MgMn₂Sc₃ (#123) / PBEsol+DMFT / maximum long-time d-shell magnetic moment in the paramagnetic phase: 1.947 μB / instantaneous d-shell moment (maximum over sites): 2.609 μB / quasi-particle mass in units of the bare band mass: 2.798
AsGa₃N₂ (#156), -2% (101̄0) biaxial strain / DFT (PBEsol) / lowest optical phonon frequency at Γ (imaginary shown as negative): 32.04 cm^-1
Ac₂AlInTe₄ (#6) / DFT (PBEsol) / atomic volume: 31.4 Å³ per atom
Au₂Nb (#191) / HISS+SOC / DOS within ~0.2 eV of E_F: 0.211 states/eV per atom / avg. Fermi velocity v_F: 7.952 10⁵ m/s
ordered LiMg₀.₅Cd₀.₅ (#225) / hybrid DFT (HSE06) / theoretical bandgap energy: 0.00 eV
Ti2VSi2 (P4/mbm) / BEEF-vdW / DOS within ~0.2 eV of E_F: 0.565 states/eV per atom
HfZrTi2P2 (I4mm) / PET-OMat-S (machine-learned potential) / lowest optical phonon frequency at Γ (imaginary shown as negative): 121.9 cm^-1
CaO₆PbSrZr (#146), -0.8% strain applied along the [11̄00] axis / DFT (r2SCAN) (remark: without LO-TO splitting) / highest optical phonon frequency at Γ: 713 cm^-1
IKO₃ (#173) / DFT (r2SCAN) / theoretical bandgap energy: 4.95 eV [experiment: IKO3 (P1): optical gap 4.02 eV (single crystal, 298 K, optical absorption edge)]
ordered Cd₀.₅Zn₀.₅Te (#26), shear strain of +3% between the [100] and [001] directions / OFR2 / theoretical bandgap energy: 1.15 eV
BaAgO2 (Cmmm) / DFT (PBEsol) / atomic volume: 16.3 Å³ per atom
ordered Mg₀.₅Zn₀.₅O (#160), at 2.5 GPa / DFT (r2SCAN) / lattice parameter a: 3.211 Å / c lattice constant: 15.63 Å / ρ: 4.346 g cm⁻³ / mean NN distance: 1.956 Å / minimum first-shell coordination distance d_min of O: 1.951 Å / longest center-to-vertex distance in the O coordination polyhedron: 1.974 Å